DFT results

[HSE06+D3(BJ)] triclinic C17H22O5S (P1), at 1.5 GPa: calculated minimum direct band gap = 4.604 eV
[MS2] TiNb2Ir4Al (R-3m): calculated bandgap energy = 0.0 eV